Calculated properties

Task: estimate the r²SCAN+U result for pyrochlore Lu$_{2}$Ge$_{2}$O$_{7}$.
Answer: ΔE$_{f}$ -2.93 eV per atom